[r2SCAN] ZnAs2 in P43212, (001) surface, 19.3 Å film (remark: doubtful): calculated lowest direct bandgap = 1.640 eV [lab value: bulk ZnAs2 (P21/c): band gap = 0.9 eV (298 K)]
[r2SCAN] Co2 Ga2 Sr1 in I4/mmm, no. 139: D(E) averaged from about 0.4 eV below to about 0.4 eV above EF = 0.537 states/eV per atom
[PBEsol] Si2 Ti2 W1, (101) surface slab, about 11 Å thick, orientation given in the ordered crystal's axes, with zirconium in place of the outermost titanium: mean nearest-neighbour distance = 2.468 Å, out-of-plane distance between the outermost atoms = 10.02 Å, distance from a substituent to the closest unsubstituted atom of the slab = 2.563 Å
[HSE06+D3(BJ)] S2 Se2 Sn1 Zr1 in P-3m1, no. 164, Hf-for-Sn substitution (HfSn), substitution level 1/4: calculated maximum gap around the Fermi energy = 0.362 eV, calculated occupied-unoccupied gap = 0.362 eV
[r2SCAN] Ag1 Ga1 Hg2 S2 Se2 in Fmm2, no. 42: hole eff. mass (directional harmonic avg.) = 0.570 m₀, Hill shear modulus = 15.59 GPa, Hill-averaged Young's modulus = 42.88 GPa, enthalpy of mixing ΔH_mix from the I-42m end members AgHg2GaSe4 and AgHg2GaS4 = 5.312 meV/atom, νH = 0.375, longitudinal sound velocity vl (polycrystalline) = 3.455 km/s
[HSE06] Sr5Cu3 in Fmmm, neutral Cu vacancy (9-fold site), 32-atom cell, Cu-rich (remark: doubtful: it includes the strain energy of another functional's geometry): E_f = 0.53 eV
[HSE03] MgCd4O5 in I-4, (100) surface, 11.8 Å film: ionization potential (IP) = 6.20 eV
[HSE06] In3 Te3 Y10 in P-62m, no. 189, neutral In antisite on the Y site (InY) (next to 2 In, 3 Te and 10 Y), calculated in a cell of 32 atoms: D(E) averaged from about 0.4 eV below to about 0.4 eV above EF = 0.570 states/eV per atom
[r2SCAN] As3 Cd1 Cs1 Zn3 in Pmm2, no. 25, Ga-for-Zn substitution (GaZn) (site 2 of 3), substitution level 1/12 (remark: doubtful): ΔE_sub = 0.40 eV
[HSE06] Ti4AlSiN2 in P-6m2, (11-20) surface, 5.9 Å film (remark: doubtful: it includes the strain energy of another functional's geometry): surface formation energy = 2.27 J m-2
[r2SCAN] silver indium selenide in P2_1, no. 4: ΔHf = -0.49 eV/atom [lab value: AgInSe2 (I-42d): formation enthalpy = -241.8 kJ/mol]
[PBEsol] As1 Ba4 Hg1 P3 Zn1 in P1, no. 1: ΔHf = -0.88 eV/atom